We ran r2SCAN meta-GGA on Li substituted at the Ti position in non-crystalline TiSi (mean value over the sites sampled) (remark: a learned potential made the glass) and found that its atoms-in-molecules (AIM) charge on Li is 0.85 e, its Bader region volume of the Li atom is 3.3 Å^3, its on-site magnetic moment of Li is 0 μ_B and its nearest-neighbour distance from Li is 2.54 Å.
When Li diffusing by the vacancy mechanism in TaN (tantalum nitride) (P-62m) (substituting for Ta, as a complex with a vacant Ta site) is calculated with r2SCAN meta-GGA (remark: a structure wasn't relaxed in its final electronic state), the net Bader charge of the Li atom in the transition state is 0.89 e, the m_Li at the TS is 0 μ_B, the V_rel (saddle point) is 3.6 Å^3, the closest Li-N contact in the saddle-point configuration is 2.19 Å and the closest Li-Ta contact in the saddle-point configuration is 2.84 Å.
When Li diffusing by the vacancy mechanism in Nb (niobium) (Im-3m) (substituting for Nb, as a complex with a vacant Nb site) is calculated with r2SCAN meta-GGA, the Q_Bader(Li), lowest-energy state is 0.81 e, the local magnetic moment on Li in the most stable configuration is 0 μ_B, the ΔV_rel (ground state) is -12.1 Å^3 and the shortest Li–Nb interatomic distance in the most stable configuration is 2.81 Å.
We ran r2SCAN meta-GGA on C on O's site next to interstitial Li in monoclinic HfO2 (P21/c) (charge -1, on the O site with 4 Hf at 2.14 to 2.25 Å, atom: Li with 4 O at 1.84 to 2.13 Å, 1 C at 2.13 Å and 3 Hf at 2.40 to 2.83 Å, part of the defect) and found that its Li Bader charge q (ground state) is 0.81 e.
When Li diffusing by the vacancy mechanism in Nb2N (diniobium nitride) (P-31m) (substituting for Nb, as a complex with a vacant Nb site) is calculated with r2SCAN meta-GGA, the Q_Bader(Li), lowest-energy state is 0.86 e, the local magnetic moment on Li in the most stable configuration is 0 μ_B, the ΔV_rel (ground state) is -6.9 Å^3 and the shortest Li–N interatomic distance in the most stable configuration is 2.12 Å.